Simulation summary

Compound  Space group  Case  Method  Remark  Result
D022 TaPd3  -  Ni substituting for Ta (Ni_Ta), 1-in-9 replacement  hybrid DFT (HSE06)  -  near-Fermi-level density of states (DOS, window half-width ≈ 0.4 eV) 0.296 states/eV per atom; near-EF spin polarization 4.50 %; total magnetic moment per cell 1.838 μB; largest on-site spin moment 1.477 μB
AuCu5 intermetallic  Cmmm  -  rev-vdW-DF2  -  near-Fermi-level density of states (DOS, window half-width ≈ 0.4 eV) 0.290 states/eV per atom
Ir5Pd intermetallic  P-3m1  Pt substituting for Pd (Pt_Pd), 25% Pt substitution  SCAN  -  near-Fermi-level density of states (DOS, window half-width ≈ 0.4 eV) 0.873 states/eV per atom
Ba3AuGa  Fmmm  neutral Ba vacancy (4-fold site), 30-atom cell  DFT (PBEsol)  -  near-Fermi-level density of states (DOS, window half-width ≈ 0.4 eV) 0.824 states/eV per atom
nickel silicide NiSi2  Fm-3m  Mg substituting for Ni (Mg_Ni), 1-in-16 replacement  DFT (r2SCAN)  doubtful  near-Fermi-level density of states (DOS, window half-width ≈ 0.4 eV) 0.293 states/eV per atom
scandium carbide Sc3C2  P-3m1  -  hybrid DFT (HSE06)  -  near-Fermi-level density of states (DOS, window half-width ≈ 0.4 eV) 0.256 states/eV per atom
MgTiTa intermetallic  P4/nmm  -  vdW-DF3-opt1  -  near-Fermi-level density of states (DOS, window half-width ≈ 0.4 eV) 1.009 states/eV per atom; G_VRH 43.09 GPa; modulus of elasticity (Hill average) 110.1 GPa; second-order elastic constant C11 145.3 GPa; second-order elastic constant C12 67.03 GPa; second-order elastic constant C13 66.00 GPa
Sr2MoAgO6  C2/m  -  DFT (r2SCAN)  -  near-Fermi-level density of states (DOS, window half-width ≈ 0.4 eV) 0.213 states/eV per atom